Computed values

With PBEsol ΔSCF on r2SCAN+rVV10 geometries, we obtain for a surface Ru atom (bonded to H and 9 Ru; level with the adsorbate-free surface's top heavy atom) beside the adsorbed product of the step SiMe3(NMe2) → SiMe3* + NMe2* on clean Ru(0001) surface (coverage 0.99 per nm²) (remark: its lab check passed, but had no case like this; the product may have lower forms) a Ru 3d5/2 core-level binding energy relative to EF (calibrated against one experimental peak) of 279.69 eV and a ΔBE(Ru 3d5/2) vs. the substrate peak of -0.30 eV.

With CCSD(T)//ωB97X-D3(BJ), we obtain for the gas-phase dissociative ionization e⁻ + SiEtCl3 → SiCl3⁺ + C2H5 + 2 e⁻ (remark: not checked against measurements) an Eth (thermochemical, 0 K) of 11.73 eV.

Calculations on the reaction WOCl* → WCl* + O* on W(110) with optB88-vdW//rev-vdW-DF2 (remark: this method puts whole depositions too far uphill) yield a reaction energy at infinite separation of the adsorbed species of 0.07 eV.

Calculations on the gas-phase reaction TaCl4(OPh) → TaCl4 + OPh with a collision-limit estimate on ωB97M-V//PBE0-D3(BJ) (remark: not checked against measurements) yield a log10 of an upper bound on the high-pressure rate constant in s⁻¹ at 200 °C of -13.7, a log10 of an upper bound on the high-pressure rate constant in s⁻¹ at 300 °C of -7.9 and a log10 of an upper bound on the high-pressure rate constant in s⁻¹ at 400 °C of -3.9.

With r2SCAN meta-GGA, we obtain for a free-standing 1.75 nm thick (110) film of Rh (space group Fm-3m) (13 atomic layers, 300 K, current along [1-10]) (remark: not checked against measurements; magnetic here, unlike the bulk, perhaps spuriously; functionals differ widely on its moments) a ballistic conductance per unit width for a Fermi level shift of -0.2 eV of 36.8 G₀/nm, a ballistic conductance per unit width for a Fermi level shift of -0.1 eV of 36.2 G₀/nm, a ballistic conductance per unit width for a Fermi level shift of +0.1 eV of 34.9 G₀/nm and a ballistic conductance per unit width for a Fermi level shift of +0.2 eV of 34.5 G₀/nm.

Calculations on the gas-phase reaction CH3NHCN → CH3NCN + H with a collision-limit estimate on PBE0-D3(BJ) with Lindemann falloff (remark: not checked against measurements) yield an upper-limit log10 k (k in s⁻¹) at 300 °C with 100 Pa of N₂ as bath gas of -16.5.

With scalar-relativistic MP2, we obtain for an isolated Ne⁰–Sc⁰ atom pair (lowest electronic state found, relative to the separate atoms) (remark: not checked against measurements) an interatomic potential at 0.125 Å of 10498.9 eV, an interatomic potential at 0.15 Å of 7673.3 eV, an interatomic potential at 0.2 Å of 4433.4 eV, an interatomic potential at 0.25 Å of 2770.3 eV, an interatomic potential at 0.3 Å of 1852.7 eV and an interatomic potential at 0.35 Å of 1313.3 eV.

With HSE06 on r2SCAN geometries, we obtain for an O atom (bonded to 2 In and 2 Zn; to 2 In and 1 Zn without the defect; 3.46 Å from the defect) at an O vacancy holding one H (charge +1; as H on metal; the missing O was bonded to 2 In and 2 Zn; nearest metals Zn at 1.8 Å, In at 2.2 Å, In at 2.4 Å, Zn at 2.6 Å and Zn at 3.0 Å) in amorphous indium-zinc oxide (1:3 In:Zn) (remark: such values missed their lab check; a learned potential made the glass; the sign means little, as η is near 1) a nuclear quadrupole coupling constant C_Q of ¹⁷O of 3.16 MHz.

With r2SCAN meta-GGA, we obtain for an O atom (neighbours In at 2.10 Å (which has 6 O), Zn at 2.17 Å (5 O), In at 2.29 Å (5 O), In at 2.35 Å (4 O); 2.88 Å from the defect) at an O vacancy (charge +1; the missing O was bonded to 2 In and 2 Zn; nearest metals In at 2.3 Å, In at 2.3 Å, Zn at 2.7 Å, Zn at 3.1 Å and In at 3.7 Å) in amorphous InGaZnO_x (In/Ga/Zn molar ratio 2/1/2) (remark: not checked against measurements; a learned potential made the glass; it may ionize in a larger cell; this form is never the stable one in HSE06) a ¹⁷O isotropic hyperfine coupling constant of -73.0 MHz, a smallest-magnitude principal component of the oxygen-17 hyperfine interaction of -65.0 MHz, a ¹⁷O hyperfine principal value (intermediate in magnitude) of -66.0 MHz and a ¹⁷O hyperfine principal value (largest in magnitude) of -89.0 MHz.

With PBEsol on rescaled r2SCAN geometries, we obtain for boron trapped by the carbon vacancy in Ti₂AlC (space group P6₃/mmc) (B next to 6 Ti, including the vacancy's formation, B taken from α-rhombohedral B, removed C referred to the pure element) (remark: not checked against measurements) an E_sol (no ZPE) of 1.54 eV.

Calculations on the electron-induced loss of a singly charged chlorine cation from gas-phase LuCl₃ leaving neutral LuCl₂ and 2 free electrons with PBE0-D3(BJ)//ωB97X-D3(BJ) (remark: not checked against measurements) yield an Eth (thermochemical, 0 K) of 18.07 eV.

Calculations on an isolated Ag⁰–Ir⁰ atom pair (lowest electronic state found, classical scattering by the repulsive part of the potential, by centre-of-mass energy) with scalar-relativistic CCSD(T) (remark: not checked against measurements) yield a MTCS at 100 eV of 5.33 Å² and a MTCS at 300 eV of 3.49 Å².

With ωB97X-D3(BJ), we obtain for the gas-phase reaction Ru(C2H5)Cp(CO)2 + SiF(OSiH3)3 → RuCpF(CO)2 + Si(OSiH3)3(CH2CH3) (second reactant: a molecular model of a fluoride; surface modeled: silica) an internuclear separation of the reacting Ru–C bond in the first reactant of 2.13 angstrom, a Mayer bond order of the reacting Ru-C bond in the first reactant of 0.91, a Ru Hirshfeld charge (first reactant) of 0.33 e, a second reactant's reacting Si–F bond length of 1.58 angstrom, a MBO of the reacting Si–F bond in reactant 2 of 1.22 and a Hirshfeld atomic charge of Si at the reaction center in reactant 2 of 0.63 e.

With DFT (PBEsol), we obtain for the band of the antisymmetric Si-N stretch of N bonded to Hf and two Si (mixed with the Hf-N stretch of N bonded to Hf and two Si; one mode per cell) at the reacting site after the step Hf(NEtMe)4 → Hf(NEtMe)3* + NEtMe* on clean (0001) surface of the β polymorph of Si₃N₄ (1.5 nm² cell) (remark: not checked against measurements; the product may have lower forms) an IR intensity per cell from the dynamic dipole normal to the surface of 77 km/mol.

Calculations on the reaction C3H9OSi* + H* → C3H10OSi at a full inhibitor layer of (diethylamino)trimethylsilane (bound by SiMe3(NEt2) + H* → SiC3H9* + C4H11N; 2.5 per nm²) on amorphous HfO₂ with 6.7 OH per 100 Å² of surface (1.19 nm² cell) with r2SCAN+rVV10 (remark: one patch of a glass that a learned potential made) yield a dTS(H–O) of the bond formed in the reaction of 1.18 angstrom, a dTS(O–H) of the bond cleaved in the reaction of 1.26 angstrom, a dTS(O–Hf) of the bond cleaved in the reaction of 2.36 angstrom, a TS imaginary frequency (lower bound) of 721 cm⁻¹ and a ZPVE contribution to the activation energy of -0.11 eV.

Calculations on an Al atom (bonded to 3 C, and to 2 Ni of the surface) of intact adsorbed AlEt3 on bare (010) surface of NiSi (space group Pnma, b < a and b < c) (coverage 0.89 per nm²) with r2SCAN ΔSCF on r2SCAN+rVV10 geometries (remark: not checked against measurements; the thin slab distorts; the surface is metastable, as it has a lower form; at best metastable, as a reacted form is lower) yield a core-level Al 2p3/2 binding-energy shift (relative to Al bonded to 3 C in gaseous AlEt3, after adding the adsorbate-free surface's work function) of -1.91 eV, an initial-state part of the Al 2p3/2 shift (relative to Al bonded to 3 C in gaseous AlEt3, after adding the adsorbate-free surface's work function) of 0.66 eV and a final-state (screening) part of the Al 2p3/2 shift (relative to Al bonded to 3 C in gaseous AlEt3, after adding the adsorbate-free surface's work function) of -2.57 eV.

Calculations on the etch step (*Si)GeHF2 → *SiF + GeHF(g) (GeHF leaving) on (111) surface of silicon with one H atop every top-layer Si atom (1.15 nm² cell) with transition-state theory on r2SCAN+rVV10 (remark: this method missed its lab check on barriers) yield a log10 of the rate constant for crossing the barrier (in s⁻¹) at 25 °C of -8.7, a log10 of the rate constant for crossing the barrier (in s⁻¹) at 250 °C of 0.6 and a log10 of the rate constant for crossing the barrier (in s⁻¹) at 600 °C of 5.6.

Calculations on a Ga atom (bonded to 5 O; 3.46 Å from the defect) at interstitial H (charge -1; as H on metal; nearest metals Ga at 1.5 Å, In at 3.0 Å, In at 3.0 Å, Ga at 3.1 Å and Ga at 3.2 Å) in amorphous indium-gallium oxide (1:2 In:Ga) with HSE06 on r2SCAN geometries (remark: such values missed their lab check; a learned potential made the glass; usually not the lowest form at this charge) yield a ⁷¹Ga quadrupolar coupling constant C_Q of -24.1 MHz.

Calculations on monoclinic Hf₀.₅Zr₀.₅O₂ (P21/c) (clamped to the polar phase's (111) plane at 0% biaxial strain, in its own lowest orientation, one quasi-random Hf16Zr16O64 cell) with DFT (PBEsol) (remark: not checked against measurements; the monoclinic phase is strongly distorted) yield a calculated bandgap of 4.24 eV.

Calculations on the first transition state in the aqueous cleavage of the Ge-Te bond of GeH2(OH)-TeGeH3 (a cluster model of GeTe) by acid hydrolysis with H3O⁺ (3 further explicit waters, etchant at 1 mol/L, direct path with no adduct; at this point: 3 H transfers) with ωB97M-V/SMD//B3LYP-D4 yield a Ge-Te Wiberg bond order (bond to the leaving group) of 0.89, a partial charge on the central Ge from IAO population analysis of 0.81 e and a partial charge on the leaving tellurium from intrinsic atomic orbital analysis of 0.24 e.

With r2SCAN + Kubo-Greenwood on PBEsol geometries, we obtain for vacancies created by randomly removing Al atoms in Al₃Nb (space group I4/mmm) (D022 structure, 3.1 per 100 lattice sites, or 4% of the Al sites, atoms at rest, averaged over directions) (remark: not checked against measurements; unreliable and perhaps mostly an artifact, as the method gives even the perfect crystal a sizable resistivity; the host has few or slow carriers, so it may be off severalfold) a ρ_res of 162 μΩ·cm and a residual electrical resistivity normalized by defect concentration of 52 μΩ cm per % of sites.

With RPBE, we obtain for oxygen solute at the Σ7 CSL symmetric tilt boundary (321)[1̄11] in fcc iridium (one solute atom per 0.83 nm²) (remark: only its sign in r2SCAN was checked against measurements) a ΔW_sep per solute atom (Rice-Wang), solute at the most stable site of either fracture surface, negative for embrittlement of -3.25 eV.

Calculations on Sb on Ta's site in ferroelectric LiTaO3 (space group R3c) with r2SCAN with HSE06 band edges (remark: such peaks were too low in GaN) yield an Eem (radiative h⁺ capture, initial charge -2) of 2.96 eV.

With PBE0-D3(BJ)/SMD//B3LYP-D4, we obtain for HF-induced scission of the Si–O linkage of Si(OH)₃-OH in the aqueous phase (2 further explicit waters, etchant at 1 mol/L, associative path) (remark: this method missed its lab check) a Gibbs energy of activation at 25 °C taken as the largest increase from the reactants or any preceding minimum of 66.6 kJ mol⁻¹ and a base-10 logarithm of the per-bond Eyring rate in s⁻¹ at 25 °C and an etchant concentration of 1 mol L⁻¹ of 1.1.

Calculations on Nb on C's site in 4H-SiC (space group P63mc) (4H polytype, quasi-cubic (k) C site, charge +2, 1 unpaired electron, Nb relaxed off the site, no free-carrier scattering, averaged over directions) with HSE06 (partly with r2SCAN force constants) + T-matrix and Boltzmann transport (remark: the same calculation in r2SCAN missed its lab check on dopants that give free carriers; the defect's scattering is probably a little low; leaves out scattering by the defect's spin or reorientation; from a small supercell, whose images affect the defect strongly) yield a threshold defect concentration (10% decrease in lattice thermal conductivity κ_lat, 300 K) of 1.2e+18 cm^-3 and a threshold defect concentration (50% decrease in lattice thermal conductivity κ_lat, 300 K) of 2.4e+19 cm^-3.

Calculations on a Ga atom (bonded to 4 O; 3.41 Å from the defect) at interstitial H (charge -1; as a hydroxyl; nearest metals Zn at 2.4 Å, Ga at 2.5 Å, Zn at 2.6 Å, Ga at 2.7 Å and Zn at 2.7 Å) in amorphous InGaZnO_x (In/Ga/Zn molar ratio 1/2/1) with r2SCAN meta-GGA (remark: not checked against measurements; a learned potential made the glass; it may ionize in a larger cell; metals trap two of the electrons, and in HSE06 such forms are almost never as stable as charge +1; without the cell's charged background, about 0.2 eV higher per unit of positive charge; with the core hole its sign may differ) yield an initial-state gallium 1s core-electron binding energy minus its mean value in the film without defects of 0.04 eV and an initial-state chemical shift of the Ga 1s XPS binding energy from the same atom's defect-free value of -0.14 eV.

Calculations on Sb on Al's site in α-AlF3 (space group R-3c) with r2SCAN meta-GGA yield a shortest Sb–F bond length, q = +2 of 1.89 angstrom, a Sb displacement from the ideal lattice site, charge state +2 of 0.00 angstrom, a shortest Sb–F bond length, q = 0 of 2.11 angstrom, a Sb displacement from the ideal lattice site, charge state 0 of 0.14 angstrom, a shortest Sb–F bond length, q = -2 of 2.03 angstrom and a Sb displacement from the ideal lattice site, charge state -2 of 0.89 angstrom.

Calculations on Si in place of one Cu atom 1.0 Å below the Al-terminated θ-CuAl2(001) surface with r2SCAN+rVV10 on rescaled rev-vdW-DF2 geometries (remark: the same calculation in rev-vdW-DF2 missed its lab check on pure metals) yield a substitution energy of Si for Cu relative to bulk Si and bulk Cu of 0.83 eV.

Calculations on the reaction MoOCl4 → MoOCl3* + Cl* (dissociative adsorption) on Al(111) clean surface (1.10 nm² cell) with rev-vdW-DF2//r2SCAN+rVV10 (remark: not checked against measurements) yield a product energy referenced to the separated reactants of -3.12 eV.

With PBE0-D4//rev-vdW-DF2, we obtain for solid Al(NH3)Cl3 (molecular crystal, space group Pbca, 8 formula units per primitive cell) (remark: the same calculation in rev-vdW-DF2 missed its lab check on differences between like compounds) a static sublimation energy without vibrational contributions of 111.5 kJ mol⁻¹, a ΔH_sub(298 K) of 107.0 kJ mol⁻¹ and a dispersion component (D4) of the static energy of sublimation of 59.0 kJ mol⁻¹.

Calculations on a vacancy of Ge next to interstitial F in zinc-blende SiGe (space group F-43m) (an ordered alloy, net spin 0 μB at charge +1 and 1 μB at charge 0) with DD-r2SCAN (remark: the same atoms are lower as another defect; one charge is never the lowest (negative U); such values missed their lab check) yield a photoluminescence linewidth at 0 K for recombination of a conduction-band electron with the defect in charge state +1 of 0.10 eV.

With r2SCAN+rVV10, we obtain for wurtzite-type ZnO containing La at 8.33% of cation sites and charge-balancing cation vacancies at 4.17% of cation sites (stress-free, one quasi-random Zn42La4O48 cell, single domain) a clamped-ion term e33^(0) of -0.68 C/m², an internal-strain part of the piezoelectric stress constant e33 of 2.02 C/m² and a clamped-ion component C33 of the elastic tensor of 298 GPa.